missing oxygen atom in amorphous In-Ga oxide with an In-to-Ga atomic ratio of 2:1 was studied in DD-PBE0 + transition-state theory with r²SCAN prefactors (remark: a learned potential made the glass; not checked against measurements), where its standard deviation among samples of the activation energy of the defect diffusivity D, charge +2, 100 to 400 °C equals 0.17 eV.

Within HISS + transition-state theory with r²SCAN prefactors, interstitial H in amorphous In-Ga-Zn-O with an In:Ga:Zn atomic ratio of 10:1:1 (remark: a learned potential made the glass; the activation energy is too high, to judge by measurements) is found to have a standard deviation among samples of the activation energy of the defect diffusivity D, charge +1, 100 to 400 °C of 0.20 eV.

vacant O site in amorphous In–Ga–Zn oxide (In:Ga:Zn = 2:1:1) was studied in HISS + transition-state theory with r²SCAN prefactors (remark: a learned potential made the glass; not checked against measurements), where its standard deviation among samples of the activation energy of the defect diffusivity D, charge +2, 100 to 400 °C equals 0.30 eV.

Within HSE06 (relaxed in HSE06) + transition-state theory with r²SCAN prefactors, an O vacancy in amorphous In-Ga-Zn oxide (In:Ga:Zn = 4:2:3) (remark: a learned potential made the glass; not checked against measurements) is found to have a standard deviation among samples of the activation energy of the defect diffusivity D, charge +2, 100 to 400 °C of 0.22 eV.

interstitial H in amorphous InGaZnO4 of low density (5.53 g/cm³) was studied in r²SCAN + transition-state theory (remark: a learned potential made the glass; the activation energy is too high, to judge by measurements), where its standard deviation among samples of the activation energy of the defect diffusivity D, charge +1, 100 to 400 °C equals 0.10 eV.

interstitial H in amorphous In-Ga-Zn oxide (In:Ga:Zn = 3:1:2) was studied in HSE06 + transition-state theory with r²SCAN prefactors (remark: a learned potential made the glass; the activation energy is too high, to judge by measurements), where its standard deviation among samples of the activation energy of the defect diffusivity D, charge +1, 100 to 400 °C equals 0.21 eV.

H interstitial in an amorphous In-Zn mixed oxide (In:Zn = 1:3 by moles of metal) was studied in r²SCAN + transition-state theory (remark: a learned potential made the glass; the activation energy is too high, to judge by measurements), where its standard deviation among samples of the activation energy of the defect diffusivity D, charge +1, 100 to 400 °C equals 0.21 eV.

oxygen vacancy in amorphous Ga2O3 was studied in DD-PBE0 + transition-state theory with r²SCAN prefactors (remark: a learned potential made the glass; not checked against measurements), where its standard deviation among samples of the activation energy of the defect diffusivity D, charge +2, 100 to 400 °C equals 0.24 eV.

Within HISS + transition-state theory with r²SCAN prefactors, missing oxygen atom in amorphous Ga-Zn oxide with an Ga-to-Zn atomic ratio of 1:2 (remark: a learned potential made the glass; not checked against measurements) is found to have a standard deviation among samples of the activation energy of the defect diffusivity D, charge +2, 100 to 400 °C of 0.35 eV.

Within HISS + transition-state theory with r²SCAN prefactors, an O vacancy in amorphous In-Ga-Zn oxide (In:Ga:Zn = 1:1:4) (remark: a learned potential made the glass; not checked against measurements) is found to have a standard deviation among samples of the activation energy of the defect diffusivity D, charge +2, 100 to 400 °C of 0.18 eV.

an O vacancy in amorphous In-Ga-Zn oxide (In:Ga:Zn = 2:1:2) was studied in r²SCAN + transition-state theory (remark: a learned potential made the glass; not checked against measurements), where its standard deviation among samples of the activation energy of the defect diffusivity D, charge +2, 100 to 400 °C equals 0.14 eV.

Within HSE06 + transition-state theory with r²SCAN prefactors, an O vacancy in amorphous In-Zn oxide (In:Zn = 1:1) (remark: a learned potential made the glass; not checked against measurements) is found to have a standard deviation among samples of the activation energy of the defect diffusivity D, charge +2, 100 to 400 °C of 0.19 eV.

Within r²SCAN + transition-state theory, missing oxygen atom in amorphous In-Zn oxide with an In-to-Zn atomic ratio of 1:5 (remark: a learned potential made the glass; not checked against measurements) is found to have a standard deviation among samples of the activation energy of the defect diffusivity D, charge +2, 100 to 400 °C of 0.26 eV.

vacant O site in amorphous In–Ga–Zn oxide (In:Ga:Zn = 3:1:1) was studied in HSE06 + transition-state theory with r²SCAN prefactors (remark: a learned potential made the glass; not checked against measurements), where its standard deviation among samples of the activation energy of the defect diffusivity D, charge +2, 100 to 400 °C equals 0.36 eV.

missing oxygen atom in amorphous Ga-Zn oxide with an Ga-to-Zn atomic ratio of 1:5 was studied in r²SCAN + transition-state theory (remark: a learned potential made the glass; not checked against measurements), where its standard deviation among samples of the activation energy of the defect diffusivity D, charge +2, 100 to 400 °C equals 0.20 eV.